Calculated properties

ordered Mg₀.₅Zn₀.₅CN₂ (R3̄m) (SL with (m, n) = (1, 1)) was studied in mBJ, where its electron effective mass equals 0.92 electron masses.
Al₂Mg₂S₃Te₂ (P3̄m1) was studied in rev-vdW-DF2, where its electron effective mass equals 0.34 electron masses.
Within optB88-vdW, Mg2SnZnO4 (Pmm2) is found to have an electron effective mass of 0.36 electron masses.
Within DFT (PBEsol), CdK₂FCl₃ (Immm) is found to have an electron effective mass of 0.46 electron masses.
Within r2SCAN meta-GGA, CdZn2SeTeS (Cm) is found to have an electron effective mass of 0.13 electron masses.
Within r2SCAN meta-GGA, AuRb₂CsC₄N₄ (Cc) is found to have an electron effective mass of 2.31 electron masses.
calcium lead zirconium oxide (CaPbZr₂O₆) (Imm2) was studied in r2SCAN meta-GGA, where its electron effective mass equals 0.58 electron masses.
KGeAs (P3m1) was studied in SCAN+rVV10, where its electron effective mass equals 0.10 electron masses.
ZnCd₅S₄Se₂ (P3m1) was studied in r2SCAN meta-GGA, where its electron effective mass equals 0.14 electron masses.
Within DFT (PBEsol), defect chalcopyrite Al₂HgTe₄ (remark: doubtful) is found to have an electron effective mass of 0.27 electron masses.
Within DFT (PBEsol), LiGeP (R3m) is found to have an electron effective mass of 0.26 electron masses.
Within HSE06 hybrid DFT, beryllium manganese telluride (BeMn₃Te₄) (Cm) is found to have an electron effective mass of 0.44 electron masses.
ordered ZnS₀.₈Se₀.₂ (Imm2) was studied in r²SCAN+rVV10, where its electron effective mass equals 0.18 electron masses.
Within r2SCAN meta-GGA, InLuB₂O₆ (R3̄) is found to have an electron effective mass of 0.55 electron masses.
Co₂SbAsO₂ (P2₁) was studied in r²SCAN+rVV10, where its electron effective mass equals 1.02 electron masses.
Within r2SCAN meta-GGA, tin zirconium bromide (SnZrBr₆) (R3̄) is found to have an electron effective mass of 0.57 electron masses.
Within r2SCAN meta-GGA, ordered Cs₁.₅K₀.₅AuP (Pm) is found to have an electron effective mass of 0.43 electron masses.
NaKTeBr₂Cl₄ (C2) was studied in r2SCAN meta-GGA, where its electron effective mass equals 1.18 electron masses.
SnC2N4 (Pn-3m) was studied in r2SCAN meta-GGA, where its electron effective mass equals 1.15 electron masses.
Within r2SCAN meta-GGA, Ca₃SSe₂ (P3̄m1) is found to have an electron effective mass of 0.41 electron masses.
Within DFT (PBEsol), Sr3Ca3GeS8 (R-3m) is found to have an electron effective mass of 0.33 electron masses.
Within r²SCAN+D4, magnesium cadmium iodide (Mg₂CdI₆) (C2/m) is found to have an electron effective mass of 0.81 electron masses.
Within DFT (PBEsol), Hg2MnZnS2Se2 (P1) is found to have an electron effective mass of 0.08 electron masses.
Within r²SCAN+rVV10, barium aluminum zirconium oxide (BaAl₂ZrO₆) (P3̄m1) is found to have an electron effective mass of 1.71 electron masses.
Within WC, La₂H₂Te₂SeS (Pm) (remark: doubtful) is found to have an electron effective mass of 1.04 electron masses.
Within WC, ordered ZnGa₁.₅Al₀.₅O₄ (R3̄m) is found to have an electron effective mass of 0.26 electron masses.
ordered ZrS₂Br₁.₅Cl₀.₅ (P1) was studied in r²SCAN+D3(BJ) (remark: doubtful), where its electron effective mass equals 2.71 electron masses.
Hf2PtS4Se2 (C2/m) was studied in r²SCAN+D3(BJ) (remark: doubtful), where its electron effective mass equals 0.40 electron masses.
Al₂BP₂As (I4̄m2) was studied in DFT-LDA, where its electron effective mass equals 0.31 electron masses.
sodium silver indium chloride (NaAg₂InCl₆) (R3) was studied in r²SCAN+D3(BJ), where its electron effective mass equals 0.42 electron masses.
Within r2SCAN meta-GGA, ordered CdSi₀.₅Ge₀.₅P₀.₅Sb₀.₅As (P1) is found to have an electron effective mass of 0.06 electron masses.
Within DFT (PBEsol), KHI₂ (R3̄m) is found to have an electron effective mass of 0.45 electron masses.